Antisite disorder in CoSi (space group P213) (long-range order parameter 0.50, where 1 is ordered and 0 random, begun with parallel moments) was studied in DFT (PBEsol) (remark: the lattice partly rebuilt itself on relaxing; a cell changed shape, which a film might not allow; not fully relaxed), where its rough proportion of the projected density of states (PDOS) at the Fermi energy due to cobalt equals 94 % and its rough proportion of the projected density of states (PDOS) at the Fermi energy due to silicon equals 6 %. An F atom (in C5HF6O2, which has no bond to the surface; bonded to C; one of 6 alike) of reacted hexafluoroacetylacetone (enol) (split into C5HF6O2 (with no bond to the surface) and H (on N)) on amorphous Si3N4 with 4.3 NH2 and 4.3 NH per nm² (coverage 0.86 per nm²) was studied in r²SCAN ΔSCF on r²SCAN+rVV10 geometries (remark: its lab check passed, but had no case like this; one small patch, and a learned potential made the glass; the surface is metastable, as it has a lower form; other products may be lower), where its BE(F 1s) relative to E_vac of the surface prior to adsorption (single-line experimental calibration) equals 692.12 eV. Tricarbonyl(cycloheptatriene)molybdenum adsorbed on a full inhibitor layer of butylphosphonic acid (bound by BuPO3H2 + OH* → PC4H10O3* + H2O; 3.4 per nm²) on amorphous SiO2 with 4.1 OH per nm² (1.45 nm² cell) was studied in ωB97M-V//r²SCAN+rVV10 (remark: not checked against measurements; one patch of a glass that a learned potential made; the slab has a lower form), where its molecular ΔE_ads (negative for binding) equals -0.82 eV. Si/Ti-terminated TiSi(210) with one Ti atom 0.4 Å below the surface replaced by N (axes b < c < a, N relaxes off the site) was studied in BEEF-vdW on rescaled rev-vdW-DF2 geometries (remark: the same calculation in rev-vdW-DF2 missed its lab check on pure metals), where its reaction energy of N-for-Ti substitution by NH3 gas, with 3/2 H2(g) and solid Ti as by-products equals 2.94 eV and its energy of the impurity at this site relative to the same kind of site 5.1 Å deep (negative means more stable here) equals -1.14 eV. Within TASK, H_i near the m-HfO2(001)/a-SiO2 interface (0.5 Å into the amorphous SiO2 from interface 2, bonded to 1 O at charge +1, bonded to 2 Hf at charge -1) (remark: one site in one model; the H stays a proton, with its electrons on the stack's own atoms; the same calculation in HSE06 missed its lab check) is found to have a disproportionation energy U_eff for 2 D^q → D^(q+1) + D^(q−1), q = 0 of -2.06 eV. An O atom (bonded to 3 In at 2.02 to 2.21 Å) in amorphous oxide of In and Ga in the atomic ratio 3:1 (defect-free, quenched sample 1) was studied in LAK on r²SCAN geometries (remark: such values missed their lab check; a learned potential made the glass), where its ¹⁷O quadrupolar coupling constant C_Q equals 4.78 MHz. Within rev-vdW-DF2, solid C8H12GeO8 (SMILES CC(=O)[O][Ge]([O]C(C)=O)([O]C(C)=O)[O]C(C)=O) (molecular crystal, space group P-421c, 2 formula units per primitive cell, hypothetical packing copied from the Si analogue) is found to have a ρ_calc of 1.710 g/cc, a lattice constant a of 7.336 Å, a lattice constant c of 11.144 Å and a lowest zone-centre optical phonon wavenumber of 32 cm-1. amorphous HfO2 was studied in DD-PBE0 on r²SCAN+rVV10 cells (remark: a learned potential made the glass), where its calculated HOMO–LUMO gap including tail states equals 6.14 eV. Within hybrid DFT (HSE06), a B-for-Zn substitution in GaInZnO4 (space group #160) (with the pure elements as reservoirs) (remark: not checked against measurements) is found to have an energy of defect formation with the Fermi level at the gap centre of -1.79 eV, a most stable charge state with the Fermi level at midgap of 1 e and a formation energy E_f of the defect with charge +1 for a Fermi level at the top of the valence band of -3.31 eV. the gas-phase ion-pair formation e⁻ + SiH2Me2 → SiH2Me⁺ + CH3⁻ + e⁻ was studied in ωB97M-V//ωB97X-D3(BJ) (remark: not checked against measurements), where its thermodynamic energy threshold E_thr at 0 K equals 11.05 eV. Within transition-state theory on PBE0-D3(BJ), the gas-phase reaction MoO2F2 + H2 → MoO2HF + HF (remark: not checked against measurements) is found to have a log10 of the rate per molecule in s⁻¹ at a co-reactant partial pressure of 100 Pa and 200 °C of -12.6, a log10 of the rate per molecule in s⁻¹ at a co-reactant partial pressure of 100 Pa and 300 °C of -9.7 and a log10 of the rate per molecule in s⁻¹ at a co-reactant partial pressure of 100 Pa and 400 °C of -7.7. NO(ads) on RhAl(110), mixed Al–Rh termination (1.01 nm² cell) was studied in RPBE//rev-vdW-DF2 (remark: not checked against measurements; at best metastable in rev-vdW-DF2), where its mean adsorption energy (per adsorbate, negative for favorable adsorption) at a surface density of 15.8 nm⁻² equals -0.26 eV. The reaction Zr* + 4 F* + 2 pyridine(g) → ZrF4(py)2(g) (py = pyridine) at the added Zr atom (originally bonded to 6 F) on β-ZrF4(100) with one added ZrF4 unit (1.54 nm² cell) was studied in ωB97M-V//r²SCAN+rVV10 (remark: not checked against measurements), where its overall ΔE per removed atom equals -0.12 eV. The reaction O-H* + MoO2Cl2 → O-MoO2Cl* + HCl at a full inhibitor layer of butanethiol (bound by BuSH + OH* → C4H9S* + H2O; 2.7 per nm²), less one molecule per cell, on a-TiO2 (4.1 OH/nm²) (1.46 nm² cell) was studied in rev-vdW-DF2//r²SCAN+rVV10 (remark: not checked against measurements; one patch of a glass that a learned potential made), where its TS energy relative to separated reactants equals -0.15 eV, its barrier height measured from the adsorbed state equals 1.11 eV, its increase in TS energy caused by the inhibitor, relative to the uninhibited surface, each at its best site equals 0.47 eV, its final-state energy with products adsorbed, relative to reactants at infinite separation equals -0.44 eV and its ΔEr for non-interacting reactants going to non-interacting products equals -0.22 eV. Within optB88-vdW//rev-vdW-DF2, the reaction Al(CH3CH(CH2)CH3)3* + CuCl* → Al(CH3CH(CH2)CH3)3Cl* + Cu* on Al-terminated θ-CuAl2(001) (remark: the same calculation in rev-vdW-DF2 missed its lab check; only an estimate, as no saddle converged; further bonds break past the saddle) is found to have an activation barrier from reactants adsorbed at infinite separation of 1.00 eV. Within harmonic transition-state theory on RPBE//rev-vdW-DF2, the reaction SiBrCH3* → SiCH3* + Br* on Si-terminated Mo3Si(110) is found to have a decadic logarithm of the forward rate coefficient in s⁻¹ at 200 °C of 10.8, a decadic logarithm of the forward rate coefficient in s⁻¹ at 300 °C of 11.2, a decadic logarithm of the forward rate coefficient in s⁻¹ at 400 °C of 11.5 and a log10 of the reverse rate coefficient in s⁻¹ per surface site at 300 °C, for unit coverages of the reacting species of 9.5. gaseous ReOCl (name: chlorooxorhenium) was studied in binary-encounter-Bethe (BEB) theory on Hartree-Fock orbitals with an ωB97M-V threshold (remark: not checked against measurements; Hartree-Fock's electronic state may differ from DFT's), where its total electron-impact ionization cross section at 10 eV equals 0.0581 Å², its total electron-impact ionization cross section at 12 eV equals 0.366 Å², its total electron-impact ionization cross section at 15 eV equals 1.20 Å², its total electron-impact ionization cross section at 20 eV equals 3.25 Å², its total electron-impact ionization cross section at 30 eV equals 6.04 Å² and its total electron-impact ionization cross section at 50 eV equals 8.33 Å². the reaction CHFBr2(g) → CHBr2(g) + F(g) was studied in B2GP-PLYP-D3(BJ)//ωB97X-D3(BJ) (remark: not checked against measurements), where its BDE(0 K) equals 4.50 eV. Within rev-vdW-DF2, a single Ir atom adsorbed on graphene (remark: the same calculation in r2SCAN+rVV10 missed its lab check on barriers) is found to have a ΔE_hop, easy direction of 0.037 eV. Within ωB97M-V//ωB97X-D3(BJ), the gas-phase dissociative ionization e⁻ + SeHEt → SeEt + H⁺ + 2 e⁻ (remark: not checked against measurements) is found to have a thermodynamic energy threshold E_thr at 0 K of 16.61 eV. the dissociation of Al(CH3CH(CH2)CH3)2Br* into Al(CH3CH(CH2)CH3)2* and Br* on Al-terminated γ-TiAl(110) was studied in harmonic transition-state theory on rev-vdW-DF2 (remark: this method missed its lab check on barriers), where its decadic logarithm of the forward rate coefficient in s⁻¹ at 200 °C equals 11.1, its decadic logarithm of the forward rate coefficient in s⁻¹ at 300 °C equals 11.4, its decadic logarithm of the forward rate coefficient in s⁻¹ at 400 °C equals 11.5, its log10 of the reverse rate coefficient in s⁻¹ per surface site at 300 °C, for unit coverages of the reacting species equals 11.2 and its base-10 logarithm of the reactive sticking coefficient at 300 °C equals 0.0. the aqueous cleavage of the B-O bond of [B(OH)3-OSiH3]⁻ (a cluster model of borosilicate glass) by HF2⁻ (3 further explicit waters, etchant at 1 mol/L, dissociative path) was studied in ωB97M-V/SMD//B3LYP-D4 (remark: this method missed its lab check; the change with temperature is unreliable; continuum solvation is poor at so high a charge), where its maximum Gibbs energy rise from the reactants or any minimum to a later transition state at 80 °C equals 52.5 kJ/mol and its decadic logarithm of the Eyring–Polanyi rate per bond in s⁻¹ at 80 °C with etchant at 1 mol dm⁻³ equals 5.1. Within harmonic transition-state theory on rev-vdW-DF2, the reaction SiBrCl2* → SiCl2* + Br* on Si-terminated tetragonal MoSi2(112) (remark: this method missed its lab check on barriers) is found to have a decadic logarithm of the forward rate coefficient in s⁻¹ at 200 °C of 10.8, a decadic logarithm of the forward rate coefficient in s⁻¹ at 300 °C of 11.1, a decadic logarithm of the forward rate coefficient in s⁻¹ at 400 °C of 11.3 and a log10 of the reverse rate coefficient in s⁻¹ per surface site at 300 °C, for unit coverages of the reacting species of 7.6. Within r²SCAN-D4//ωB97X-D3(BJ), the TiCl2(NCO) + Cl⁻ channel of DEA to gaseous TiCl3(NCO) (remark: not checked against measurements) is found to have a thermodynamic energy threshold E_thr at 0 K of 0.65 eV.